First-principles data

DFT-LDA gives zirconium titanate in I41/amd, #141 (biaxially strained by +1.5% in the (100) plane, cell otherwise fixed) a reciprocal of the direction-averaged inverse hole effective mass of 2.977 mₑ.
PBE+D3(BJ) predicts that CuBiSbCl in P3m1, #156 (at 1 GPa) (remark: doubtful) has a reciprocal of the direction-averaged inverse hole effective mass of 0.191 mₑ.
GGA-PBEsol predicts that Pb2SnTiO6 in Pmm2, #25 ([100]–[001] shear strain: +6.75%) (remark: doubtful) has a reciprocal of the direction-averaged inverse hole effective mass of 0.595 mₑ.
GGA-PBEsol gives a sheet of Mo3S4Se2 a reciprocal of the direction-averaged inverse hole effective mass of 0.622 mₑ.
GGA-PBE gives Ti3SnO8 in C2/m, #12 a reciprocal of the direction-averaged inverse hole effective mass of 2.354 mₑ.
GGA-PBE gives Sn4Se5S3 in Cm, #8 (-0.5% uniaxial deformation along [100]) (remark: doubtful) a reciprocal of the direction-averaged inverse hole effective mass of 0.662 mₑ.
GGA-PBE predicts that InAlN2 in R3m, #160 (-1.6% uniaxial deformation along [0001]) has a reciprocal of the direction-averaged inverse hole effective mass of 0.333 mₑ, a strain-induced change in total energy of 3.194 meV/atom and a uniaxial stress (tension positive) of -4.691 GPa.
PBE+D3(BJ) gives InGa3Se4 in P3m1, #156 a reciprocal of the direction-averaged inverse hole effective mass of 0.170 mₑ, an arithmetic mean of the Voigt and Reuss shear moduli of 18.51 GPa, a Young's modulus E in the Hill approximation of 46.10 GPa, an elastic tensor component C11 of 83.67 GPa and an elastic tensor component C12 of 23.82 GPa.